Computed values

Ba2SrBr6 in P-62m, No. 189 by HSE -> calculated minimum direct band gap 4.777 eV
AgMgBO3 in P-1 by DD-r2SCANH -> calculated minimum direct band gap 4.522 eV